LDA predicts that BaRu2P2 (No. 139) has a density of states within about 0.2 eV of the Fermi energy of 0.322 states/eV per atom.

PBEsol gives MgSc7 (No. 187) ((0001)-plane biaxial strain: +2.4%, cell clamped out of plane) a density of states within about 0.2 eV of the Fermi energy of 1.935 states/eV per atom.